Calculated properties

the second transition state in the aqueous oxidation of the Si-Ge bond of SiF3-GeH3 (a cluster model of SiGe) by HO2⁻, 3 further explicit waters, etchant at 1 mol/L, multistep oxidation; at this point: Ge-O forms, Si-Ge breaks, O-O breaks and H transfer by ωB97M-V/SMD//B3LYP-D4 -> Si–Ge(leaving group) Wiberg bond index 0.57, IAO charge on the central Si atom 1.82 e, net atomic charge of the leaving Ge from IAO population analysis 0.13 e
first intermediate in the aqueous cleavage of the Si-Ge bond of Si(GeH3)(OH)2-GeH3 (a cluster model of SiGe) by F⁻ with NH4⁺, 3 further explicit waters, etchant at 1 mol/L, its parts already together, associative path; at this point: adduct by ωB97M-V/SMD//B3LYP-D4 -> Si–Ge(leaving group) Wiberg bond index 0.77, IAO charge on the central Si atom 1.28 e, net atomic charge of the leaving Ge from IAO population analysis 0.03 e, Wiberg bond index of the newly formed Si–F bond 0.40
second intermediate in the aqueous cleavage of the Si-Ge bond of SiH2(GeH3)-GeH3 (a cluster model of SiGe) by HF2⁻ with NH4⁺, 3 further explicit waters, etchant at 1 mol/L, its parts already together, associative path; at this point: with the bond broken and a new group on the center by ωB97M-V/SMD//B3LYP-D4 -> Si–Ge(leaving group) Wiberg bond index 0.08, IAO charge on the central Si atom 0.86 e, net atomic charge of the leaving Ge from IAO population analysis -0.28 e, Wiberg bond index of the newly formed Si–F bond 0.52
SiH(OH)2-GeH3 dissolved in water, prior to attack on the bond marked by the dash by ωB97M-V/SMD//B3LYP-D4 -> Si–Ge(leaving group) Wiberg bond index 0.92, IAO charge on the central Si atom 1.28 e, net atomic charge of the leaving Ge from IAO population analysis 0.14 e, highest occupied orbital eigenvalue εH -9.667 eV, LUMO eigenvalue (state may have diffuse character) 0.887 eV
first transition state in the aqueous oxidation of the Si-Ge bond of Si(GeH3)(OH)2-GeH3 (a cluster model of SiGe) by H2O2 with F⁻, 3 further explicit waters, etchant at 1 mol/L, its parts already together, multistep oxidation; at this point: Si-F forms by ωB97M-V/SMD//B3LYP-D4 -> Si–Ge(leaving group) Wiberg bond index 0.91, IAO charge on the central Si atom 1.17 e, net atomic charge of the leaving Ge from IAO population analysis 0.17 e, Wiberg bond index (WBI) for the incipient Si–F bond 0.19
the first intermediate in the aqueous cleavage of the Si-Ge bond of Si(GeH3)(OH)2-GeH3 (a cluster model of SiGe) by HF2⁻ with NH4⁺, 3 further explicit waters, etchant at 1 mol/L, its parts already together, associative path; at this point: adduct by ωB97M-V/SMD//B3LYP-D4 -> Si–Ge(leaving group) Wiberg bond index 0.89, IAO charge on the central Si atom 1.20 e, net atomic charge of the leaving Ge from IAO population analysis 0.13 e, Wiberg bond index of the newly formed Si–F bond 0.35
first intermediate in the aqueous cleavage of the Si-Ge bond of SiH2(GeH3)-GeH3 (a cluster model of SiGe) by HF2⁻ with NH4⁺, 3 further explicit waters, etchant at 1 mol/L, its parts already together, associative path; at this point: adduct by ωB97M-V/SMD//B3LYP-D4 -> Si–Ge(leaving group) Wiberg bond index 0.95, IAO charge on the central Si atom 0.61 e, net atomic charge of the leaving Ge from IAO population analysis 0.16 e, Wiberg bond index of the newly formed Si–F bond 0.31
the first intermediate in the aqueous cleavage of the Si-Ge bond of SiH2(GeH3)-GeH3 (a cluster model of SiGe) by HO2⁻ (keeping its O-O bond), 3 further explicit waters, etchant at 1 mol/L, associative path; at this point: adduct by ωB97M-V/SMD//B3LYP-D4 -> Si–Ge(leaving group) Wiberg bond index 0.69, IAO charge on the central Si atom 0.61 e, net atomic charge of the leaving Ge from IAO population analysis -0.04 e, Wiberg bond index of the newly formed Si–O bond 0.42